Computed values

crystal	space group	case	theory	remark	theoretical lowest direct bandgap [eV]
Y2CaTe3	P-3m1	(11-20) face, 4.4 Å film	PBEsol	doubtful: the gap is so narrow that the bands may be crossed or inverted	0.106